Calculated properties

crystal, case, theory, remark, result
O dangling bond (backed by one Al) near the interface of amorphous Al2O3 on monolayer MoS2, at a depth of 0.3 Å in amorphous Al2O3 from interface 2, TASK, one site in one model; a nearby site is lower; a lower state of another sort isn't counted; includes a wider rearrangement of the stack; not converged with the cell's size; the same calculation in HSE06 missed its lab check, ε(+1/-1) − E_VBM (monolayer MoS2) 1.44 eV
interstitial H near the interface of h-BN on monolayer MoS2, "3.6 Å into the h-BN from interface 2, bonded to 1 N at charge +1, bonded to 2 B at charge -1", HSE06+D3(BJ), one site in one model; one charge is only metastable; includes a wider rearrangement of the stack; not converged with the cell's size; this method missed its lab check, ε(+1/0) − E_VBM (monolayer MoS2) 3.28 eV; transition level below conduction band of monolayer MoS2 (+1/0) -1.16 eV; transition level above valence band of h-BN (+1/0) 3.69 eV; transition level below conduction band of h-BN (+1/0) 1.84 eV; ε(+1/-1) − E_VBM (monolayer MoS2) 2.56 eV; transition level below conduction band of monolayer MoS2 (+1/-1) -0.44 eV
V_O near the a-HfO2/1L-MoS2 interface, at a depth of 1.1 Å in amorphous HfO2 from interface 1, r2SCAN+rVV10, one site in one model; one charge is only metastable; the defect moves or rebonds away from this site; a lower structure may be missing; the same calculation in HSE06 missed its lab check, ε(+2/0) − E_VBM (monolayer MoS2) 2.67 eV
S vacancy with added 2 F near the interface of amorphous SiO2 on monolayer MoS2, 1.5 Å from interface 1 in monolayer MoS2, HSE06+D3(BJ), one site in one model; a nearby site is lower; a lower state of another sort isn't counted; the defect moves or rebonds away from this site; includes a wider rearrangement of the stack; this method missed its lab check, ε(0/-1) − E_VBM (monolayer MoS2) 0.77 eV